DFT results

Task: estimate the PBE0-D3(BJ) result for the gas-phase reaction Bi(OH)2 → Bi(OH) + OH.
Answer: d(Bi-O) to the leaving ligand in the reactant 2.065 angstrom, Wiberg-Mayer bond order to the leaving group (total) 0.81, reciprocal of the compliance constant of the bond that breaks 268 N/m, q_Bader(leaving ligand) in the reactant -0.60 e and unrelaxed electronic dissociation energy 310 kJ/mol

Task: estimate the DFT-PBEsol result for Ti-doped polar orthorhombic HfO2 (Pca2₁) with Ti on 12.5% of cation sites ((001)-oriented film, ε = -2% (biaxial), one Hf28Ti4O64 special quasirandom structure, monodomain, x1 along the long cell axis, x3 along P referenced to fluorite) (remark: not checked against measurements).
Answer: second-order elastic constant C11 448 GPa, second-order elastic constant C22 402 GPa, second-order elastic constant C33 413 GPa, second-order elastic constant C23 150 GPa, second-order elastic constant C13 136 GPa and second-order elastic constant C12 192 GPa

Task: estimate the LAK on r²SCAN geometries result for an O atom (bonded to 1 Ga and 2 Zn; 2.78 Å from the defect) at an O vacancy holding two H (charge +2; as one H on metal and a hydroxyl; the missing O was bonded to 2 In, 1 Ga and 1 Zn; nearest metals Ga at 1.7 Å, Zn at 2.0 Å, In at 2.6 Å, In at 2.9 Å and Ga at 3.1 Å) in amorphous InGaZnO4 with a low mass density of 5.53 g cm⁻³ (remark: such values missed their lab check; a learned potential made the glass; the sign means little, as η is near 1).
Answer: electric quadrupole coupling constant C_Q of the O-17 nucleus -4.92 MHz

Task: estimate the DFT-PBEsol result for a substitutional aluminum defect (Al_Hf) in a junction of orthorhombic Hf0.5Zr0.5O2 between two W(001) slabs (in Hf0.5Zr0.5O2 (orthorhombic), d = 3.1 Å from the electrode surface plane at interface 1, site coordinated to 6 O, 7.5×10¹³ defects per cm²) (remark: one site in one model; another form of the defect shifts it differently; the oxide holds a little charge at the Fermi level; only its sign was checked against measurements).
Answer: shift of the metal/oxide barrier for electrons (positive toward higher effective work function) -0.02 eV

Task: estimate the rev-vdW-DF2 result for an R-type WSe2 homobilayer switching from AbA BcB to AbA CaC stacking by interlayer sliding (+1% in-plane biaxial strain, sites labeled bottom to top, uppercase for anions and lowercase for cations) (remark: not checked against measurements; sensitive to the choice of valence shells).
Answer: γ_DW (shear, Frenkel-Kontorova) 0.934 eV/nm, line energy of a tensile domain wall in the Frenkel-Kontorova model 1.463 eV/nm and tensile domain wall thickness in the FK model 6.12 nm

Task: estimate the DFT (LDA) result for monoclinic (P21/c) Hf0.5Zr0.5O2 with Ce on 6.25% of the cation sites (stress-free, one quasi-random Hf15Zr15Ce2O64 cell) (remark: not checked against measurements).
Answer: ΔE relative to the polar Pca2_1 phase -28.8 meV per formula unit

Q: What does scalar-relativistic r²SCAN give for the isolated neutral Be–Ag diatomic system (lowest electronic state found, unrestricted calculation)?
A: The net unpaired electron count at an internuclear distance of 0.4 Å is 1, the net unpaired electron count at an internuclear distance of 0.45 Å is 1, the net unpaired electron count at an internuclear distance of 0.5 Å is 1, the net unpaired electron count at an internuclear distance of 0.6 Å is 1, the net unpaired electron count at an internuclear distance of 0.7 Å is 1 and the net unpaired electron count at an internuclear distance of 0.8 Å is 1.

Task: estimate the optB88-vdW//rev-vdW-DF2 result for CH3C(O)CHC(O)CO adsorbed on Cu(111) (remark: the same calculation in rev-vdW-DF2 missed its lab check).
Answer: formation energy (gas-phase references: CH4, H2O, H2) 7.20 eV

Task: estimate the r²SCAN on r²SCAN+rVV10 geometries result for a Xe atom (no bond to the surface) of reacted XeF2 (split into Xe (with no bond to the surface) and 2 × F (on Si)) on Si(100)-(2×1):F with F–Si–Si–F dimers (coverage 0.85 × 10¹⁴ cm⁻²) (remark: other products may be lower).
Answer: Bader atomic charge q(Xe) in the electronic ground state 0.03 e, final-state partial charge on Xe from Bader analysis, including the charge of the core hole 0.99 e and Bader electron gain ΔN of the adsorbate in response to core ionization (overestimates the transferred charge) 0.06

Task: estimate the HSE06 on r²SCAN geometries result for InGaZnO4 (R3m) with Ge on 11.1% of the In sites (1.4×10²¹ cm⁻³) (crystal with Ga and Zn in separate layers, periodic array of neutral dopants, at the undoped r2SCAN lattice, no spin-orbit coupling) (remark: this method missed its lab check).
Answer: calculated E_g(doped) − E_g(undoped), taken between host-like band edges -0.315 eV

Q: What does r²SCAN-D4//PBE0-D3(BJ) give for the gas-phase reaction NCl → N + Cl (remark: not checked against measurements)?
A: The bond dissociation enthalpy, ΔH_298 is 294.8 kJ/mol.

Q: What does ωB97M-V//ωB97X-D3(BJ) give for gaseous GeF3Br (name: bromotrifluorogermane)?
A: The cation energy change on optimisation from the neutral molecule's geometry is -0.56 eV and the ΔE_relax (anion, neutral geometry → anion geometry) is -1.42 eV.

Task: estimate the r²SCAN+rVV10 result for a vacuum-separated HfO2 (001) slab containing 6 cation planes and constructed from the non-centrosymmetric orthorhombic structure (space group Pca2_1) (biaxially strained by +1.5%, positive and negative faces capped with OH⁻ and H⁺ respectively, 1 of each per 27 Å² cell, polar axis [001]) (remark: not checked against measurements; sensitive to the arrangement of H; the k-mesh can miss a band edge).
Answer: ionization energy at the positive polar face 6.66 eV, ionization potential (IP) of the negative polar face 6.37 eV, electron affinity of the positive polar surface 2.66 eV, E_ea (negatively polarised face) 2.37 eV and calculated band gap (counting any surface states) 4.00 eV

Q: What does harmonic transition-state theory on optB88-vdW//rev-vdW-DF2 give for CH2CO* → CH2* + CO* on Ru(10-15) (remark: the same calculation in rev-vdW-DF2 missed its lab check on barriers; the saddle is mainly another motion than the bond's breaking)?
A: The log10 k_f(200 °C) in s⁻¹ is 6.8, the log10 k_f(300 °C) in s⁻¹ is 8.1, the log10 k_f(400 °C) in s⁻¹ is 9.0, the log10(k_rev/s⁻¹) at 300 °C, per site at unit coverages is 2.8 and the log10 of the reactive sticking probability at 300 °C is 0.0.

Task: estimate the rev-vdW-DF2 result for an acac adlayer on Al/Ni-terminated NiAl(110) (1.64 nm² cell, acac: acetylacetonate) (remark: not checked against measurements).
Answer: mean formation energy per adsorbate at 4.3 per nm², referenced to CH4(g), H2O(g) and H2(g) 4.57 eV

Q: What does harmonic transition-state theory on r²SCAN+rVV10//rev-vdW-DF2 give for Ir(CH2CHCH2)(CH2CHCH)(ads) → Ir(CH2CHCH2)(ads) + CH2CHCH(ads) on IrSi(011) with Si termination, axes b < a < c (remark: the same calculation in rev-vdW-DF2 missed its lab check on barriers; the barrier may be too low, as DFT didn't follow the whole path)?
A: The log10 k_f(200 °C) in s⁻¹ is 10.6, the log10 k_f(300 °C) in s⁻¹ is 11.1, the log10 k_f(400 °C) in s⁻¹ is 11.6 and the log10(k_rev/s⁻¹) at 300 °C, per site at unit coverages is 6.8.

Task: estimate the DFT (r2SCAN) result for Na2Li5Sn4 in R-3m, no. 166 (r2SCAN-optimized geometry).
Answer: specific Sharvin conductance, (0001) plane 0.0480 ×10¹⁵ S/m², specific Sharvin conductance, (10-10) plane 0.258 ×10¹⁵ S/m², specific Sharvin conductance, (11-20) plane 0.259 ×10¹⁵ S/m² and specific Sharvin conductance, (10-11) plane 0.257 ×10¹⁵ S/m²

Q: What does DFT (r2SCAN) give for a Zn atom (neighbours O at 1.92, 1.95, 1.98 and 2.04 Å; nearest metal Zn at 2.75 Å; 2.43 Å from the defect) at interstitial H (charge +1; as a hydroxyl; nearest metals Zn at 2.4 Å, Zn at 2.4 Å, Zn at 2.6 Å, Zn at 2.7 Å and Zn at 2.7 Å) in In-Zn-O in the amorphous phase (In:Zn at. ratio 1:5) (remark: such values missed their lab check; a learned potential made the glass)?
A: The nuclear quadrupole coupling constant C_Q of ⁶⁷Zn is 17.8 MHz and the EFG asymmetry parameter η is 0.68.

Q: What does PBE0-D3(BJ)//ωB97X-D3(BJ) give for the reaction RhF2(NH2)(g) + e⁻ → RhF2⁻(g) + NH2⁺(g) + e⁻ (remark: not checked against measurements; a ground state's spin is unsure)?
A: The 0 K thermochemical threshold energy is 10.56 eV.

Task: estimate the r²SCAN on HSE06 geometries result for a vacancy of N next to interstitial H in wurtzite AlN in P63mc (charge +1, spin 1/2, about C1 symmetry, nucleus: Al with 4 N at 1.88 to 1.90 Å, 3.02 Å from the atom with the most spin) (remark: this charge is never the stable one; the isotropic part lacks core polarization).
Answer: isotropic hyperfine parameter a for ²⁷Al 16.4 MHz and axial hyperfine coupling constant b of ²⁷Al with A∥ = a + 2b 1.10 MHz

Task: estimate the PBEsol ΔSCF on r²SCAN+rVV10 geometries result for an O atom (in C4H12NO3Si; bonded to C and O; accepting an H bond from O) of the adsorbed product of the step O-SiMe2(NMe2)* + O3 → O-SiMe(NMe2)(CH2-OOOH)* (earlier: SiMe2(NMe2)2 binds at O-H and loses NMe2 as HNMe2) on (101) surface of α-cristobalite SiO2 with a single-silanol density of 4.9 nm⁻² (coverage 0.61 × 10¹⁴ cm⁻²) (remark: not checked against measurements; the product may have lower forms).
Answer: O 1s core-level shift (CLS) from O bonded to O in the free O3 molecule -2.47 eV

Task: estimate the binary-encounter-Bethe (BEB) theory on Hartree-Fock orbitals with an ωB97M-V threshold result for gaseous Ni(CO)2(py) (name: dicarbonyl(pyridine)nickel) (remark: not checked against measurements; its ionization threshold is unsure; Hartree-Fock's electronic state may differ from DFT's).
Answer: Maxwellian-averaged ionization rate coefficient at an electron temperature of 2 eV 6e-16 m³/s, Maxwellian-averaged ionization rate coefficient at an electron temperature of 3 eV 3.6e-15 m³/s, Maxwellian-averaged ionization rate coefficient at an electron temperature of 5 eV 2.1e-14 m³/s and Maxwellian-averaged ionization rate coefficient at an electron temperature of 10 eV 1.1e-13 m³/s

Task: estimate the transition-state theory on rev-vdW-DF2//r²SCAN+rVV10 result for MoOCl4 adsorbed on a full inhibitor layer of trimethoxy(propyl)silane (bound by Si(nPr)(OMe)3 → SiC5H13O2* + CH2O* + ½ H2; 2.0 per nm²) on clean W(110) (in-plane cell area 1.48 nm²) (remark: not checked against measurements; each molecule is taken to wait as the bound ion; the adsorbed precursor is ionized, so this holds only at about one per cell; with estimated vibrations).
Answer: E_a(molecular desorption, 400 °C) in the Arrhenius rate law 2.33 eV, log10 of the rate constant for non-dissociative desorption in s⁻¹ at 250 °C -5.9, log10 of the rate constant for non-dissociative desorption in s⁻¹ at 400 °C -0.8 and log10 of the rate constant for non-dissociative desorption in s⁻¹ at 550 °C 2.3

Task: estimate the transition-state theory on ωB97M(2)//PBE0-D3(BJ) result for the gas-phase reaction TiCp(NMe2)3 + H2O → Ti(NMe2)3(OH) + CpH (remark: not checked against measurements; the barrier from the reactants' complex may be much higher).
Answer: log10 of the reaction frequency per molecule (s⁻¹) in 100 Pa of co-reactant at 200 °C -8.9, log10 of the reaction frequency per molecule (s⁻¹) in 100 Pa of co-reactant at 300 °C -7.0 and log10 of the reaction frequency per molecule (s⁻¹) in 100 Pa of co-reactant at 400 °C -5.6

Task: estimate the r²SCAN-D4//ωB97X-D3(BJ) result for the reaction CClI(g) + e⁻ → CI(g) + Cl⁻(g) (remark: not checked against measurements).
Answer: 0 K thermochemical threshold energy -0.13 eV

Task: estimate the hybrid DFT (HSE06) result for Sc at the Si position (Sc_Si) in β-silicon nitride (minimum-energy configuration at every charge state) (remark: not checked against measurements).
Answer: change in defect formation energy at -1.5% volumetric strain under hydrostatic deformation, charge state -1, Fermi level at the VBM 291 meV, change in defect formation energy at +1.5% volumetric strain under hydrostatic deformation, charge state -1, Fermi level at the VBM -289 meV, ΔE_form (-2% biaxial strain, (001) plane, q = -1, E_F at VBM) 445 meV, ΔE_form (+2% biaxial strain, (001) plane, q = -1, E_F at VBM) -523 meV, ΔE_form (-1% strain, uniaxial stress ∥ [100], q = -1, E_F at VBM, most stable orientation) 26 meV and ΔE_form (+1% strain, uniaxial stress ∥ [100], q = -1, E_F at VBM, most stable orientation) -128 meV

Q: What does PBEsol on r²SCAN+rVV10 geometries give for (La_Hf, V_O) defect pair at the 180° domain wall parallel to (010) in the polar orthorhombic Pca2₁ phase of Hf0.5Zr0.5O2 (Pbca-like DW, reversed tetragonal mode, in-register polar layers, c-layered cations, q = +1, pair at nonpolar parent positions (0, 0, 0) and (0.25, -0.25, -0.25), O site (CN = 3), A_DW = 53 Å² per pair, DW motion via the through-cation-plane O path) (remark: not checked against measurements)?
A: The domain-wall motion barrier without the defect, for the same wall area is 0.729 eV.

Task: estimate the TASK result for oxygen vacancy with 2 incorporated hydrogen atoms near the interface of amorphous Al2O3 on amorphous InGa3Zn2O8 (5.2 Å into the a-Al2O3 from interface 1) (remark: one site in one model; one charge is only metastable; the same calculation in HSE06 missed its lab check).
Answer: E_t − E_v (+2/+1), a-InGa3Zn2O8 4.97 eV and E_t − E_v (+2/0), a-InGa3Zn2O8 2.97 eV

Q: What does ωB97X-D3(BJ) give for gaseous Ru(C2H4)(CO)2⁻ (doublet, anion of: dicarbonyl(ethylene)ruthenium)?
A: The shortest Ru–C bond length (central atom to ligand) is 1.881 angstrom, the max. central atom-ligand distance d(Ru-C) is 2.136 angstrom, the C–Ru–C angle is 102 ° and the C-Ru-C2H4 angle is 129 degrees.

Task: estimate the r²SCAN+rVV10 result for the reaction Hf(acac)3* + F* + Sn(acac)2(g) → Hf(acac)4* + SnF(acac)(g) at a top Hf atom (originally bonded to 6 F) on HfF4(100) facet (1.52 nm² slab cell) (remark: not checked against measurements; a state may be metastable; crowded by its periodic images).
Answer: energy of reaction for ligand uptake 0.53 eV

Q: What does RPBE//r²SCAN+rVV10 give for the reaction Sr(acac)* + F* + Sn(acac)2(g) → Sr(acac)2* + SnF(acac)(g) at a top Sr atom (originally bonded to 7 F) on SrF2(111) facet (1.29 nm² slab cell) (remark: not checked against measurements; crowded by its periodic images)?
A: The energy of reaction for ligand uptake is 0.84 eV.

Q: What does r²SCAN-D4/SMD//B3LYP-D4 give for Zr–O bond cleavage in ZrF3-OZr(OH)3 (a cluster model of ZrO2) by HF together with H3O⁺ in aqueous solution (route starting with metal binding of the new group, in 1 M pre-associated etchant with 3 extra explicit solvent waters) (remark: this method missed its lab check; the metal has fewer neighbors than in many solids, so may react far more easily than its film; the metal may hold too few waters; ωB97M-V's barriers on metals are below measured ones; forms with a further bridge, which can be much lower, were left out)?
A: The activation free energy at 25 °C (largest rise from the reactants or any earlier minimum) is 54.3 kJ/mol and the lg(k/s⁻¹) per bond from Eyring theory at 25 °C and c(preassociated etchant) = 1 mol/L is 3.3.